Calculated properties

Ni2Al [Cmc21], at 10 GPa
functional: HSE06
remark: without LO-TO splitting
highest phonon wavenumber at q = 0 (without LO–TO splitting): 390 cm^-1

Ru4PdSi5 [P4/mmm]
functional: PBEsol
remark: without LO-TO splitting
highest phonon wavenumber at q = 0 (without LO–TO splitting): 469 cm^-1